compound & symmetry & system & theory & result \\
\hline
Zr$_{3}$NiGe$_{2}$Si$_{2}$ & #25 & P = 10 GPa & r2SCAN & maximum first-shell bond length around nickel 2.474 Å; ΔV/V$_{0}$ -6.798 % \\
Sc$_{2}$Ni$_{2}$Ge$_{3}$ & #63 & -1% (001) biaxial strain & r2SCAN & maximum first-shell bond length around nickel 2.876 Å; strain component in the direction normal to (001) 0.676 % \\